DFT results

thortveitite-type Cd₂As₂O₇ in C2/m, (110) slab
functional: r2SCAN
ionization potential: 7.51 eV

GaCdON in Pca2₁
functional: HSE06
theoretical least direct gap: 1.65 eV